Computed values

Q: What does r2SCAN+rVV10 give for TaS [I41md, #109]?
A: The mass density is 11.63 g cm⁻³, the energy above the lowest-energy combination of other phases is 199 meV atom⁻¹, the cohesive energy is 6.57 eV per atom and the D(E_F) is 0.45 per eV per atom.
In experiments on TaS (phase not stated), the density is 9.2 g/cm³.

Q: What does a learned potential, on a structure that the potential relaxed and DFT didn't give for PdPtCdBi [Cmcm, #63]?
A: The V_MLIP (MLIP-relaxed geometry, not DFT-relaxed) is 18.80 Å3/atom, the formation energy from a machine-learning potential on its own relaxed structure without DFT relaxation is -0.290 eV per atom and the ΔE_MLIP vs. competing phases (MLIP-relaxed, not DFT-relaxed) is 52 meV atom⁻¹.

Task: estimate the r2SCAN result for the LaPtAuSn2 (001) surface [P21/m, #11].
Answer: vacuum work function 4.40 eV

Q: What does r2SCAN give for Sc2Hf5NbN8 [P4/mmm, #123]?
A: The modulus of rigidity (G) is 171 GPa and the elastic modulus (E) is 423 GPa.